Simulation summary

Ag_Si in zinc-blende SiGe (F-43m) (an ordered alloy, charge -1, spin 1, about C3v symmetry, nucleus: Ge with 3 Si at 2.36 to 2.39 Å and 1 Ag at 2.50 Å, 2.5 Å from the atom with the most spin, mean of 3 alike) was studied in HSE06 (remark: the ground state is unsure; the isotropic part lacks core polarization), where its ⁷³Ge principal hyperfine coupling constant of smallest magnitude equals -26.3 MHz, its principal HFCC A(⁷³Ge), intermediate in magnitude equals -26.5 MHz and its germanium-73 hyperfine interaction along the principal axis of strongest coupling equals -48.0 MHz.
Co_Ge in Ge (at the measured lattice, charge -1, spin 1, about C3v symmetry, nucleus: Ge with 4 Ge at 2.44 to 2.45 Å, 6.18 Å from the atom with the most spin, mean of 6 alike) was studied in HSE06 (remark: sensitive to the k-mesh; the isotropic part lacks core polarization), where its ⁷³Ge principal hyperfine coupling constant of smallest magnitude equals -4.00 MHz, its principal HFCC A(⁷³Ge), intermediate in magnitude equals -4.03 MHz and its germanium-73 hyperfine interaction along the principal axis of strongest coupling equals -4.62 MHz.
Within HSE06, Y_Ge in tetragonal GeO₂ (charge 0, spin 1/2, about Cs symmetry, nucleus: Ge with 6 O at 1.87 to 1.92 Å, 3.22 Å from the atom with the most spin) (remark: the isotropic part lacks core polarization) is found to have a ⁷³Ge principal hyperfine coupling constant of smallest magnitude of 1.16 MHz, a principal HFCC A(⁷³Ge), intermediate in magnitude of 1.33 MHz and a germanium-73 hyperfine interaction along the principal axis of strongest coupling of 1.34 MHz.